DFT results

Task: estimate the LDA (VWN) result for tetragonal HfK₂O₆Ta [P4/mmm, #123].
Answer: calculated band-gap energy 0.00 eV